Simulation summary

1. Ba3 O9 Ta2 Ti1 in No. 164, neutral Ti on the Ta site (TiTa), 45-atom supercell: TASK density of states within about 0.4 eV of the Fermi level 0.253 states/eV per atom
2. Bi3 Li12 O16 Ta1 in No. 160: HSE06 calculated band gap 3.4 eV
3. h-W2N3, C on the N site (CN) (3-fold site), 1 out of 24: PET-OMAD-S (machine-learned potential) (remark: doubtful: it includes the strain energy of another functional's geometry) substitution energy 2.4 eV
4. Ag1 Bi1 Cu2 F8 in No. 82, neutral vacant F site (VF) (site 1 of 2), 24 atoms per supercell, pure elements as reference: LDA (remark: doubtful: it includes the strain energy of another functional's geometry) formation energy 1.9 eV
5. Ba3 Nb1 O9 Sc2 in No. 164, neutral vacant Sc site (VSc), 30-atom supercell: HSE06 density of states within about 0.4 eV of the Fermi level 0.585 states/eV per atom
6. HfNb2VC4 in I4/mmm, (100) surface, 6.6 Å film: r2SCAN calculated band gap 0.0 eV
7. C1 Cr2 Ge2 La1 in No. 123: PBEsol (remark: doubtful) magnetic moment 0.2 μB/atom
8. 2H-YCuO2 in P63/mmc, Ta substituting for Y, 12.5% Ta: AM05 (remark: doubtful) net spin moment of the cell 0.192 μB, largest spin moment on one atom 0.252 μB
9. Bi2 O1 Sr4 in No. 11, H on the O site (HO), 1 out of 4: r2SCAN lattice constant a 7.089 Å, lattice constant b 7.413 Å, lattice constant c 9.825 Å, mean distance from the doped site to its 4 nearest neighbours 2.461 Å, change in volume per atom -0.111 %
10. S6 Se2 Ta3 W1 in No. 44, neutral Se on the S site (SeS) (next to 2 Ta and 1 W), 24-atom supercell: r²SCAN+D3(BJ) density of states within about 0.4 eV of the Fermi level 0.473 states/eV per atom
11. Cd3 Te5 Zn2 in No. 119, (100) slab, slab thickness = 4.5 Å: HSE06 mean distance to the nearest neighbour 2.663 Å, distance between the film's outermost nuclei 2.791 Å, shortest distance between two atoms 2.579 Å
12. H1 S2 Sb1 in No. 2, neutral vacant H site (VH), 32-atom supercell: r²SCAN+D3(BJ) mean outward shift of the defect site's first shell of neighbours -0.182 Å, largest shift of a host atom 0.249 Å
13. C4 Ta3 W1 in No. 12: HISS+SOC calculated band gap 0.0 eV
14. Cu1 Fe2 Ni3 in No. 123, (110) slab, slab thickness = 3.5 Å: r2SCAN magnetic moment 1.5 μB/atom
15. K1 Na1 S1 in No. 129, neutral vacant K site (VK), 24-atom supercell: HSE06 net spin moment of the cell 1 μB
16. S4 Se2 Sn1 W2, isolated sheet: SCAN (remark: doubtful) electron affinity 5.2 eV